a collision-limit estimate on ωB97M(2)//PBE0-D3(BJ) run on gas-phase reaction SnH3(NH2) → SnH2(NH2) + H (remark: not checked against measurements) finished: upper-bound log10 k(p→∞) at 200 °C, with k in s⁻¹ = -17.4, upper-bound log10 k(p→∞) at 300 °C, with k in s⁻¹ = -11.5, upper-bound log10 k(p→∞) at 400 °C, with k in s⁻¹ = -7.3
HSE06 at r²SCAN's lattice run on diamond cubic silicon (space group Fd-3m, #227), B interstitial (B_i), charge -1, C1 but nearly Cs symmetry, local vibrational mode: the highest of 3 finished: harmonic frequency calculated in the 64-atom host supercell with one k-point = 842 cm^-1
a collision-limit estimate on r²SCAN-D4//PBE0-D3(BJ) run on the gas-phase reaction AlCl2(NC4H8) → AlCl2 + NC4H8, NC4H8: pyrrolidino (remark: not checked against measurements) finished: upper-bound log10 k(p→∞) at 200 °C, with k in s⁻¹ = -19.3, upper-bound log10 k(p→∞) at 300 °C, with k in s⁻¹ = -12.5, upper-bound log10 k(p→∞) at 400 °C, with k in s⁻¹ = -7.7
PBE0-D3(BJ)/SMD//B3LYP-D4 run on cleavage of the In–O bond by aqueous F⁻ in the In(OH)F(H2O)-OIn(OH)2(H2O) cluster model of In2O3, 3 further explicit waters, etchant at 1 mol/L, a path on which the metal first binds the new group (remark: this method missed its lab check; in ωB97M-V/SMD it lies below a neighboring minimum, so is no barrier from that side; includes the metal's uptake of water; the metal may hold too few waters; forms with a further bridge, which can be much lower, were left out) finished: ΔG(isolated reactants → transition state 2) for cleavage of the In–O bond at 25 °C = -8.0 kJ/mol